Computed values

With r2SCAN, we obtain for Sn on Ta's site in Aurivillius-phase SrBi2Ta2O9 [Cmc21] a net atomic charge of Sn from Bader analysis, defect charge state +1 of 2.62 e and a net atomic charge of Sn from Bader analysis, defect charge state -1 of 2.62 e.